Calculated properties

We ran ωB97M-V//r2SCAN+rVV10 on the reaction O-H* + LaCp3 → O-La(C5H5)2* + CpH (LaCp3 = tris(cyclopentadienyl)lanthanum) at a full inhibitor layer of (dimethylamino)trimethylsilane (bound by SiMe3(NMe2) + H* → SiC3H9* + C2H7N; 2.5 per nm²), less one molecule per cell, on amorphous HfO₂ surface with an OH density of 6.7 nm⁻² (surface cell area 1.19 nm²) (remark: not checked against measurements; one patch of a glass that a learned potential made) and found that its apparent barrier (transition state vs. separated reactants) is -0.22 eV, its activation energy from the adsorbed state is 1.25 eV, its inhibitor-induced shift in transition-state energy (inhibited minus uninhibited surface, each at its best site) is 0.90 eV, its reaction energy from the separated reactants to the adsorbed products is -0.74 eV and its reaction energy including product desorption, relative to the separated reactants is -1.51 eV.
We ran optB88-vdW//r2SCAN+rVV10 on the reaction Ru(acac)3 → Ru(acac)2* + acac* (Ru(acac)3 = tris(acetylacetonato)ruthenium) at a full inhibitor layer of butanethiol (bound by BuSH → C4H9S* + ½ H2; 5.7 per nm²) on bare Ru(0001) (1.57 nm² cell) (remark: not checked against measurements; a surface atom is drawn up, over an unknown barrier; from a constrained structure, not a true saddle) and found that its apparent barrier (transition state vs. separated reactants) is 5.73 eV, its activation energy from the adsorbed state is 6.77 eV and its inhibitor-induced shift in transition-state energy (inhibited minus uninhibited surface, each at its best site) is 8.64 eV.